Simulation summary

At the GGA-PBEsol level, SrAl$_{4}$S$_{7}$ (C2/c, monoclinic) shows a calculated band gap of 2.69 eV.